LDA gives NaAlP₂S₆ in C2 (remark: doubtful) a direction-averaged hole mass m_h (harmonic mean) of 1.268 m0.
HSE06 predicts that Cs₂ZnGeTe₄ in I-42m (constrained to the Cs₂ZnSnTe₄ lattice) has a calculated direct gap E_g,dir of 1.972 eV.
HISS gives aluminium orthophosphate in P2₁ a lowest zone-centre optic mode frequency (negative when imaginary) of 28.15 1/cm.
HSE06 predicts that sodium sulfhydrate in P2₁/m has a lowest zone-centre optic mode frequency (negative when imaginary) of 81.29 1/cm.
HSE06 predicts that Mo₄SiCN₂ in Pmm2 has a calculated E_g of 0.0 eV.
r²SCAN predicts that LuPtP in P-6m2 (constrained to the YPtP lattice) has a lowest zone-centre optic mode frequency (negative when imaginary) of 42.64 1/cm.
HISS+SOC predicts that BaZn₄GeSi₂ in P4/mmm has a calculated E_g of 0.0 eV.
r2SCAN+rVV10 predicts that Sc2STeSe in P2/m has a ρ_calc of 4.429 g/cc, an avg. NN distance r_NN of 2.667 angstrom, an a-axis length of 6.663 angstrom, a lattice constant b of 3.856 angstrom, a lattice parameter c of 9.782 angstrom and an angle β between the conventional lattice vectors a and c of 101.4 deg.
PBEsol+DMFT predicts that titanium(III) nitride has a max. long-lived d moment (PM state) of 0.094 μB, a max. d-shell μ_inst of 1.427 μB and a quasiparticle mass enhancement of 1.184.
HSE06 predicts that Lu₂RuP in Amm2 (constrained to the La₂RuP lattice) has a calculated E_g of 0.0 eV.
r2SCAN+D3(BJ) gives La₂Hf₂O₅Se₂ in I4/mmm an atomic volume of 18 Å^3/atom.
LDA gives KNaO in P4/nmm an enthalpy of formation of -1.5 eV/atom.